First-principles data

Task: estimate the r2SCAN meta-GGA result for BaCaAgAuBi₂ (C2/m, #12) (remark: doubtful: it includes the strain energy of another functional's geometry).
Answer: mixing energy relative to BaCaAu₂Bi₂ and BaCaAg₂Bi₂ in the P3̄m1 structure 4.069 meV/atom